tetragonal Ca4YPt5 (P4/mmm) | r²SCAN | calculated VBM–CBM gap: 0.00 eV
monoclinic Ta5NbC6 (C2/m) | r²SCAN | elastic modulus c11: 625 GPa | elastic modulus c12: 172 GPa | elastic modulus c13: 209 GPa | elastic modulus c22: 629 GPa | elastic modulus c23: 206 GPa | elastic modulus c33: 590 GPa
AlS (R-3m) | r2SCAN+rVV10 | EFG tensor eigenvalue V_zz for Al: -3.46 ×10²¹ V/m² | asymmetry parameter of the electric field gradient at Al: 0.00 | size of the Al NMR quadrupolar coupling C_Q: 12.3 MHz | highest-frequency Al NQR line: 3.68 MHz | EFG tensor eigenvalue V_zz for S: -4.68 ×10²¹ V/m² | asymmetry parameter of the electric field gradient at S: 0.00
orthorhombic silver copper sulfide (Pnma) | r²SCAN | E(VB) − E(VB−1): 0.05 eV
monoclinic Sr3Pd3Ga8 (C2/m) | r²SCAN | imaginary part of the interband dielectric function at 0.5 eV: 77 | imaginary part of the interband dielectric function at 0.75 eV: 57 | imaginary part of the interband dielectric function at 1 eV: 46 | imaginary part of the interband dielectric function at 1.25 eV: 39 | imaginary part of the interband dielectric function at 1.5 eV: 28 | imaginary part of the interband dielectric function at 2 eV: 23
hexagonal Sr7Ca2 (P-62m) | r²SCAN | calculated VBM–CBM gap: 0.00 eV
hexagonal La3Se5 (P6_3/mcm) | r2SCAN+rVV10 | imaginary part of the interband dielectric function at 3 eV: 5.8 | imaginary part of the interband dielectric function at 5 eV: 11
CsPbVSe4 (P21/m) | r2SCAN+rVV10 | EFG tensor eigenvalue V_zz for Cs: 3.68 ×10²¹ V/m² | asymmetry parameter of the electric field gradient at Cs: 0.36 | size of the Cs NMR quadrupolar coupling C_Q: 0.305 MHz | highest-frequency Cs NQR line: 0.065 MHz | EFG tensor eigenvalue V_zz for Pb: 18.5 ×10²¹ V/m² | asymmetry parameter of the electric field gradient at Pb: 0.69
hexagonal Zr2Fe3Sn (P6_3/mmc) | r²SCAN | μ_0M: 0.56 T | spin polarisation P(E_F): 4 %
orthorhombic Ca2HgAs2 (Cmc2_1) | r2SCAN+rVV10 | DOS effective mass m_d* of the conduction band: 0.13 mₑ | effective density of states in the conduction band at 300 K: 1.2e+18 per cm³ | gap to the next-higher conduction band: 0.35 eV | hole effective mass m_p*: 0.31 mₑ | DOS effective mass m*_DOS (holes): 0.41 mₑ | N_v at 300 K: 6.5e+18 per cm³
tetragonal Ti2Fe2IrPtGa2 (P-4m2) | r²SCAN | elastic modulus c11: 306 GPa | elastic modulus c12: 85.0 GPa | elastic modulus c13: 150 GPa | elastic modulus c33: 237 GPa | elastic modulus c44: 116 GPa | elastic modulus c66: 63.0 GPa
orthorhombic In2SnS4 (Pnma) | r²SCAN | E(VB) − E(VB−1): 0.04 eV